{"compound": "BAl2AsSb2", "space_group": "I-4m2", "method": "DFT (PBEsol)", "crystallographic density Dx [g/cm3]": 4.563, "mean nearest-neighbor separation [angstrom]": 2.406, "cell parameter a [angstrom]": 4.001, "unit-cell edge length c [angstrom]": 17.43, "mean bond length between the B site and its 4 nearest neighbours [angstrom]": 2.357}
{"compound": "HgGaO2", "space_group": "P63/mmc", "method": "DFT (PBEsol)", "crystallographic density Dx [g/cm3]": 9.641, "mean nearest-neighbor separation [angstrom]": 2.086, "cell parameter a [angstrom]": 2.999, "unit-cell edge length c [angstrom]": 13.37, "mean bond length between the Hg site and its 2 nearest neighbours [angstrom]": 2.339}
{"compound": "FeSe2", "space_group": "Pa-3", "method": "DFT (PBEsol)", "crystallographic density Dx [g/cm3]": 7.700, "mean nearest-neighbor separation [angstrom]": 2.358, "cell parameter a [angstrom]": 5.692, "mean bond length between the Se site and its 4 nearest neighbours [angstrom]": 2.389, "measured": "density = 7.34 g/cm³ (dzharkenite, pyrite type, from X-ray cell), a = 5.786 Å (pyrite, single crystal, synthesised at 65 kbar, up to 0.05 Se deficiency per formula unit)"}
{"compound": "TiWN", "space_group": "P4/nmm", "method": "DFT (PBEsol)", "crystallographic density Dx [g/cm3]": 11.62, "mean nearest-neighbor separation [angstrom]": 2.130, "cell parameter a [angstrom]": 3.019, "unit-cell edge length c [angstrom]": 7.706, "d_avg (Ti site to first-shell neighbours) [angstrom]": 2.115}
{"compound": "CdZnTe2", "space_group": "P-4m2", "method": "DFT (PBEsol)", "crystallographic density Dx [g/cm3]": 5.793, "mean nearest-neighbor separation [angstrom]": 2.703, "cell parameter a [angstrom]": 4.430, "unit-cell edge length c [angstrom]": 12.65, "mean bond length between the Te site and its 4 nearest neighbours [angstrom]": 2.723}
{"compound": "hcp Cd", "method": "DFT (PBEsol)", "crystallographic density Dx [g/cm3]": 8.978, "mean nearest-neighbor separation [angstrom]": 2.998, "cell parameter a [angstrom]": 2.998, "unit-cell edge length c [angstrom]": 5.343, "mean bond length between the Cd site and its 12 nearest neighbours [angstrom]": 3.090, "measured": "density = 8.64 g/cm³ (distorted hcp), a = 2.979, c = 5.618 Å (distorted hcp, 299 K)"}
{"compound": "CuIr3", "space_group": "Pm-3m", "method": "DFT (PBEsol)", "crystallographic density Dx [g/cm3]": 19.54, "mean nearest-neighbor separation [angstrom]": 2.679, "cell parameter a [angstrom]": 3.789, "average distance between Ir and its 12 nearest neighbours [angstrom]": 2.679, "average distance between Cu and its 12 nearest neighbours [angstrom]": 2.679}
{"compound": "ScY2GaN4", "space_group": "R-3m", "method": "DFT (PBEsol)", "crystallographic density Dx [g/cm3]": 5.905, "mean nearest-neighbor separation [angstrom]": 2.276, "cell parameter a [angstrom]": 3.290, "unit-cell edge length c [angstrom]": 31.37, "mean bond length between the Y site and its 6 nearest neighbours [angstrom]": 2.362}
{"compound": "RuCuNb2", "space_group": "P4/mmm", "method": "DFT (PBEsol)", "crystallographic density Dx [g/cm3]": 9.607, "mean nearest-neighbor separation [angstrom]": 2.708, "cell parameter a [angstrom]": 2.962, "unit-cell edge length c [angstrom]": 6.902, "mean bond length between the Nb site and its 14 nearest neighbours [angstrom]": 2.890}
{"compound": "LuZr2B6", "space_group": "R-3m", "method": "DFT (PBEsol)", "crystallographic density Dx [g/cm3]": 7.551, "mean nearest-neighbor separation [angstrom]": 2.067, "cell parameter a [angstrom]": 5.497, "unit-cell edge length c [angstrom]": 10.64, "average distance between Lu and its 12 nearest neighbours [angstrom]": 2.553, "average distance between Zr and its 12 nearest neighbours [angstrom]": 2.549}
{"compound": "TaLuS2", "space_group": "P-6m2", "method": "r2SCAN meta-GGA", "crystallographic density Dx [g/cm3]": 8.342, "mean nearest-neighbor separation [angstrom]": 2.534, "cell parameter a [angstrom]": 3.387, "unit-cell edge length c [angstrom]": 8.418, "mean bond length between the Lu site and its 2 nearest neighbours [angstrom]": 2.668}
{"compound": "vacancy-ordered double perovskite Rb2PtCl6", "space_group": "Fm-3m", "method": "r2SCAN meta-GGA", "crystallographic density Dx [g/cm3]": 3.885, "mean nearest-neighbor separation [angstrom]": 2.600, "cell parameter a [angstrom]": 9.965, "mean bond length between the Rb site and its 12 nearest neighbours [angstrom]": 3.526, "measured": "density = 3.86 g/cm³, a = 9.9 Å (K2PtCl6 type (J1_1))"}
{"compound": "TiIrAl", "space_group": "I4mm", "method": "DFT (PBEsol)", "crystallographic density Dx [g/cm3]": 10.07, "mean nearest-neighbor separation [angstrom]": 2.615, "cell parameter a [angstrom]": 2.928, "unit-cell edge length c [angstrom]": 10.27, "mean bond length between the Ir site and its 12 nearest neighbours [angstrom]": 2.724}
{"compound": "GaB2P3", "space_group": "I-4m2", "method": "DFT (PBEsol)", "crystallographic density Dx [g/cm3]": 3.624, "mean nearest-neighbor separation [angstrom]": 2.051, "cell parameter a [angstrom]": 3.374, "unit-cell edge length c [angstrom]": 14.83, "mean bond length between the B site and its 4 nearest neighbours [angstrom]": 2.010}
{"compound": "InBAs2", "space_group": "P-4m2", "method": "DFT (PBEsol)", "remark": "doubtful", "crystallographic density Dx [g/cm3]": 5.696}
{"compound": "LuPdGe", "space_group": "P63mc", "method": "DFT (PBEsol)", "crystallographic density Dx [g/cm3]": 10.71, "mean nearest-neighbor separation [angstrom]": 2.655, "cell parameter a [angstrom]": 4.333, "unit-cell edge length c [angstrom]": 6.751, "mean bond length between the Pd site and its 7 nearest neighbours [angstrom]": 2.749}